{"compound": "Bi3SeS3", "space_group": "P2_1/m", "method": "r2SCAN+SOC", "remark": "The undoped crystal's own electrons and holes change the coefficient by 10 μV/K or more up to 10²¹ per cm³ at 300 K, up to 10²¹ at 600 K and up to 10²¹ at 900 K, and the second set's often at heavier doping and lower temperature too. Those values, of which some even have their sign reversed, hang on the overlap, and on giving electrons and holes the same relaxation time. r2SCAN can close a real gap. HSE06 gives these bands no gap", "intrinsic electrical conductivity divided by the relaxation time at 300 K [×10¹⁸ per Ω m s]": 220, "intrinsic electrical conductivity divided by the relaxation time at 600 K [×10¹⁸ per Ω m s]": 210, "intrinsic electrical conductivity divided by the relaxation time at 900 K [×10¹⁸ per Ω m s]": 200}
{"compound": "Al2SnS4 (aluminum tin sulfide)", "space_group": "Cccm", "method": "DFT-r2SCAN", "remark": "has imaginary modes; without LO-TO splitting", "highest optical phonon frequency at Γ [cm⁻¹]": 511}
{"compound": "ScTeS", "space_group": "Cmcm", "method": "DFT-r2SCAN", "electron–phonon coupling constant λ": 0.32, "percentage of the electron-phonon coupling constant λ from the three lowest branches [%]": 22, "superconducting transition temperature [K]": 0.00, "superconducting critical temperature Tc (anisotropic calculation) [K]": 0.00, "electronic specific heat coefficient γ including electron-phonon enhancement [mJ/(K² mol of formula units)]": 2.4, "N_↑(EF) + N_↓(EF) [per eV per atom]": 0.25}
{"compound": "HfSi2O6", "space_group": "C2/c", "system": "at T = 600 K", "method": "DFT-r2SCAN", "lattice thermal conductivity (κl) along [100] [W/m-K]": 4.4, "κL along b [W/m-K]": 4.5, "lattice thermal conductivity along the c axis [W/m-K]": 6.7}
{"compound": "BaCu9Si4 (barium copper silicide)", "space_group": "I4/mcm", "method": "DFT-r2SCAN", "average second-order on-site IFC of Ba atoms [N/m]": 124, "average second-order on-site IFC of Cu atoms [N/m]": 111, "average second-order on-site IFC of Si atoms [N/m]": 125}
{"compound": "GeAsSe", "space_group": "C2/m", "method": "r2SCAN+SOC", "remark": "The undoped crystal's own electrons and holes change the coefficient by 10 μV/K or more up to 10¹⁸ per cm³ at 600 K and up to 10¹⁹ at 900 K, and the second set's often at heavier doping and lower temperature too. Those values, of which some even have their sign reversed, hang on the gap, and on giving electrons and holes the same relaxation time. r2SCAN usually makes a gap too narrow. HSE06 gives these bands a gap of 1.06 eV", "ni(600 K) [per cm³]": 2.2e+17, "ni(900 K) [per cm³]": 3.7e+18}
{"compound": "V6O5F19", "space_group": "Cm", "method": "r2SCAN+U+rVV10", "remark": "without LO-TO splitting", "highest optical phonon frequency at Γ [cm⁻¹]": 1040}
{"compound": "Na2BaSi2O6", "space_group": "P2_1", "system": "at T = 300 K", "method": "DFT-r2SCAN", "κph [W/m-K]": 1.5, "isotopically pure κph [W/m-K]": 1.5, "lattice thermal conductivity at a grain size of 100 nm [W/m-K]": 1.3, "lattice thermal diffusivity [mm²/s]": 0.69, "CV [MJ/(m³ K)]": 2.13, "heat-capacity-weighted relative anharmonic linewidth (% of phonon frequency)": 4.1}
{"compound": "Ba2MgMoO6 (barium magnesium molybdenum oxide)", "space_group": "Fm-3m", "method": "DFT-HSE06", "high-frequency dielectric constant ε∞": 4.31, "refraction index": 2.08, "refractive index anisotropy (Δn)": 0.000, "R (below Eg)": 0.122, "electronic polarisability [Å³ per formula unit]": 16.6}
{"compound": "Cr2VS4", "space_group": "C2/m", "method": "r2SCAN and HSE06", "high-frequency dielectric constant ε∞": 8.89, "ionic dielectric constant ε_ion": 2.47, "refraction index": 2.98, "refractive index anisotropy (Δn)": 0.132, "R (below Eg)": 0.248, "electronic polarisability [Å³ per formula unit]": 20.3}
{"compound": "Ag3AsO4", "space_group": "R3c", "method": "DFT-r2SCAN", "single-crystal elastic constant C11 [GPa]": 90.1, "single-crystal elastic constant C12 [GPa]": 66.3, "single-crystal elastic constant C13 [GPa]": 74.9, "single-crystal elastic constant C33 [GPa]": 92.9, "single-crystal elastic constant C44 [GPa]": 17.1, "single-crystal elastic constant C14 [GPa]": 3.3}
{"compound": "BiInS3", "space_group": "P21/m", "method": "HSE06+SOC", "intrinsic electrical conductivity divided by the relaxation time at 900 K [×10¹⁸ per Ω m s]": 0.0020}
{"compound": "AuAsS", "space_group": "Pca2_1", "system": "at T = 600 K", "method": "r2SCAN+rVV10", "median group speed of heat-carrying modes in the direction of best heat conduction [km s⁻¹]": 2.0, "median τ of heat-carrying phonons along the κ_max direction [ps]": 20}
{"compound": "BaPtSi", "space_group": "P213", "method": "PBEsol+SOC", "(1/ρ)(dρ/dT) at 300 K [% per K]": 0.37, "resistivity ρ at T = 77 K [μΩ·cm]": 7.0, "lowest 8 nm nanowire resistivity among the three axes at 300 K [μΩ·cm]": 91, "300 K current-weighted mean free path of conduction electrons [nm]": 12, "Drude scattering time τ at 300 K [fs]": 24, "electronic part of the thermal conductivity at 300 K derived from the electrical resistivity via the W–F law [W/m-K]": 17}
{"compound": "ScZr3Sb2 (scandium zirconium antimonide)", "space_group": "I4mm", "system": "at T = 300 K", "method": "DFT-r2SCAN", "remark": "metallic, and in good metals electrons carry most of the heat; the lattice part leaves out scattering by electrons, so may be too high", "lattice thermal conductivity (κl) along [100] [W/m-K]": 13, "κL along b [W/m-K]": 13, "lattice thermal conductivity along the c axis [W/m-K]": 5.3}
{"compound": "Zr2NiSi (zirconium nickel silicide)", "space_group": "P2_1/m", "method": "DFT-r2SCAN", "Tc using a Morel–Anderson pseudopotential μ* of 0.10 [K]": 3.0, "Tc using a Morel–Anderson pseudopotential μ* of 0.16 [K]": 1.0}